compound; symmetry; theory; calculated E_gap [eV]
rhombohedral SrCu; R-3m, rhombohedral; HISS+SOC; 0.00
rhombohedral Zn₃InAlSe₆; R3, rhombohedral; MN15-L; 2.06